Calculated properties

| compound | symmetry | system | method | remark | surface energy [J/m²] |
|---|---|---|---|---|---|
| ordered In$_{0.2}$Ga$_{0.8}$As | P2$_1$, No. 4 | (10$\bar{2}$) face | r2SCAN+rVV10 | - | 0.74 |
| PbS | Pnma | (211) surface | r2SCAN+rVV10 | perhaps lowered by a distortion | 0.38 |